Calculated properties

With r2SCAN on r2SCAN+rVV10 geometries, we obtain for a free-standing (100) slab of polar orthorhombic (Pca21) Hf0.5Zr0.5O2 with 6 cation layers (P along c, Hf and Zr in alternate planes, 1×2 periodicity, bare slab, doping 1 Ca_Hf and 1 V_O per 51 Å², dopant sites in the second cation plane from the face with the lower vacuum level before doping) (remark: not checked against measurements; includes a move of the O vacancy to the surface) a Ca solution energy with rock-salt CaO as the Ca source and monoclinic HfO2 as the sink of 0.668 eV per Ca and a Δ(ΔE_vac) on doping (higher minus lower vacuum-level face of the undoped film) of 0.11 eV.
With r2SCAN+rVV10, we obtain for a free-standing (001) slab of polar orthorhombic (Pca21) ZrO2 with 6 cation layers (polar direction c, 1×2 lateral cell, positive face capped with 2 OH⁻ and negative face with 2 H⁺, 1 Ca atoms on the Zr sublattice and 1 vacant O site per 53 Å² cell, dopants confined to the outermost cation layer of the negative-polarity face) (remark: not checked against measurements; includes a lasting rearrangement of the host) a Ca solution energy with rock-salt CaO as the Ca source and monoclinic ZrO2 as the sink of -0.806 eV per Ca.